Computed values

| Crystal | Space group | Theory | Result |
|---|---|---|---|
| Y2Sc4C3Bi3 | C2/c | r2SCAN | n(Bi 6p) per atom summed over filled states 3.6; EF-referenced center of mass of the occupied Bi 6p partial DOS -3.11 eV |
| Ba6PuO8 | No. 225 | r2SCAN+U | n(O 2p) per atom summed over filled states 5.2; normalized first moment of the occupied O 2p projected density of states about the VBM -2.15 eV |
| Ba2SrSnN | No. 123 | r2SCAN+rVV10 | n(Ba 5p) per atom summed over filled states 5.9; EF-referenced center of mass of the occupied Ba 5p partial DOS -13.07 eV; n(Sn 5s) per atom summed over filled states 1.7; EF-referenced center of mass of the occupied Sn 5s partial DOS -6.07 eV; n(Sn 5p) per atom summed over filled states 4.0; EF-referenced center of mass of the occupied Sn 5p partial DOS -0.59 eV |
| Cs2Sr2BiAs | No. 99 | r2SCAN+rVV10 | n(As 4s) per atom summed over filled states 1.8; normalized first moment of the occupied As 4s projected density of states about the VBM -8.62 eV; n(As 4p) per atom summed over filled states 4.9; normalized first moment of the occupied As 4p projected density of states about the VBM -0.59 eV |
| Sc4NbRu5 | P4/mmm | r2SCAN | n(Sc 3d) per atom summed over filled states 1.8; EF-referenced center of mass of the occupied Sc 3d partial DOS -1.86 eV; n(Nb 4d) per atom summed over filled states 4.0; EF-referenced center of mass of the occupied Nb 4d partial DOS -3.16 eV; n(Ru 4d) per atom summed over filled states 7.5; EF-referenced center of mass of the occupied Ru 4d partial DOS -1.99 eV |
| Rb2IrTe3O12 | No. 12 | r2SCAN | n(Te 5p) per atom summed over filled states 1.2; normalized first moment of the occupied Te 5p projected density of states about the VBM -7.42 eV; n(O 2p) per atom summed over filled states 4.9; normalized first moment of the occupied O 2p projected density of states about the VBM -4.19 eV |
| Ba2Zn15In2 | R-3m | r2SCAN | n(Ba 5p) per atom summed over filled states 6.0; EF-referenced center of mass of the occupied Ba 5p partial DOS -13.30 eV; n(Zn 3d) per atom summed over filled states 10; EF-referenced center of mass of the occupied Zn 3d partial DOS -7.62 eV; n(In 5s) per atom summed over filled states 1.5; EF-referenced center of mass of the occupied In 5s partial DOS -5.98 eV |
| Mg2Ag2Ga3 | No. 12 | r2SCAN | n(Ag 4d) per atom summed over filled states 9.7; EF-referenced center of mass of the occupied Ag 4d partial DOS -5.91 eV; n(Ga 4s) per atom summed over filled states 1.3; EF-referenced center of mass of the occupied Ga 4s partial DOS -6.67 eV; n(Ga 4p) per atom summed over filled states 2.7; EF-referenced center of mass of the occupied Ga 4p partial DOS -3.52 eV |